Calculated properties

CoNi2Ga in P4/mmm, -3% biaxial (001) strain at constant perpendicular cell length | r2SCAN | lowest optical phonon at the zone centre (negative if imaginary): 186.4 cm⁻¹
Pt2Cu3Au3 in Pm, Pm ordering, 43% unlike pairs | EAM (force field) | lowest optical phonon at the zone centre (negative if imaginary): 44.18 cm⁻¹
Ga3Al5PAs7 in R3m, at 4.5 gigapascals | r2SCAN | theoretical smallest direct gap: 1.854 eV
Ca2CrO3I in P4/nmm | LDA+U | mean electron effective mass: 0.58 m_e
LiNbFeSn in F-43m | HSE06 | formation energy: 0.09 eV/atom
YSbCu2Te4 in P2/m | MACE-MPA-0+D3(BJ) (machine-learned potential) | formation energy: -0.41 eV/atom
Mn7Ni3 in C2/m | SevenNet-l3i5 (machine-learned potential) (remark: not the ground state) | volume: 10.9 Å³/atom
Pb3Ti2SnO9 in Cm | r2SCAN (remark: doubtful) | mean electron effective mass: 1.49 m_e
Sc6Ru4FeCo in P4/mmm, +3% axial strain in the [100] direction | PBEsol | net magnetic moment: 0.12 μB/atom
AsSe2 in R-3m | rVV10 (remark: doubtful: it relaxed to a cell whose proportions differ from the given one's by over 8%) | formation energy: 0.03 eV/atom
chromium orthovanadate in C2/m | evGW@r²SCAN | theoretical band gap: 2.53 eV; vs experiment: CrVO4 (phase II): band gap 2.6 eV
HfZrPtS6 in P3m1 | vdW-DF3-opt2 | volume: 20.9 Å³/atom
MnV5B8 in C2, -1.5% biaxial strain in the (100) plane | HSE06 | theoretical band gap: 0.00 eV
Ba2C2I in C2/c | r2SCAN | lattice constant a: 16.68 Å | lattice constant b: 4.719 Å | lattice constant c: 7.908 Å | density: 4.629 g/cm³ | mean distance to the nearest neighbour: 2.348 Å | β of the conventional cell: 101.1 °
TlYbS2 in P6_3/mmc | PBEsol | bulk modulus: 54 GPa
BaGdS2 in R-3m | r2SCAN | net magnetic moment: 1.78 μB/atom